According to r²SCAN, Bi2TeSeS in C2/m (remark: doubtful: it includes the strain energy of another functional's geometry) has a ΔH$_{mix}$ relative to Bi$_2$Te$_2$S (C2/m) and Bi$_2$Se$_2$S (C2/m) of 1.954 meV per atom.